RbPbCl3 in R-3 was studied in r2SCAN+rVV10, where its formation energy equals -1.76 eV/atom.